According to PBEsol on r²SCAN geometries, one impact of a neutral 25 eV C atom on bare monoclinic HfO2(-111) (incident along the normal, aimed at a point 0.1 Å from the highest Hf atom, on a line that passes 1.69 Å from O at the top and 0.10 Å from Hf 0.9 Å below the top, slab at 0 K, at the moment of the greatest force on the projectile) (remark: not checked against measurements; one trajectory, not a mean) has a potential energy (relative to the slab at rest and the projectile far away) of 21.07 eV. According to RPBE on r²SCAN geometries, one impact of a neutral 25 eV H atom on clean Si(100)-p(2×2) (buckled dimers) + 13.5 F/nm² (along the normal, straight-in line passing 0.72 Å from F (z = +1.0 Å) and 1.81 Å from Si (z = −0.2 Å), z from the top, slab at 0 K, when the projectile feels its largest force) (remark: not checked against measurements; one trajectory, not a mean) has a potential energy (relative to the slab at rest and the projectile far away) of 14.92 eV. According to r²SCAN+rVV10 on r²SCAN geometries, one impact of a neutral 15 eV Ar atom on unsupported monolayer graphene (incident along the normal, aimed at a point 0.1 Å from the highest C atom, on a line that passes 0.10 Å from C at the top and 1.36 Å from C at the top, slab at 0 K, at the moment of the greatest force on the projectile) (remark: not checked against measurements; one trajectory, not a mean) has a potential energy (relative to the slab at rest and the projectile far away) of 8.30 eV. At the r²SCAN+rVV10 on r²SCAN geometries level, one impact of a neutral 25 eV Ar atom on α-cristobalite SiO2(101) with 4.9 single silanols per nm², after adding 4.9 HCl per nm² (incident along the normal, aimed at a point 0.1 Å from the highest Si atom, on a line that passes 1.42 Å from Cl 2.3 Å above the top and 0.07 Å from H 0.8 Å above the top, slab at 0 K, at the moment of the greatest force on the projectile) (remark: not checked against measurements; one trajectory, not a mean) shows a potential energy (relative to the slab at rest and the projectile far away) of 5.67 eV.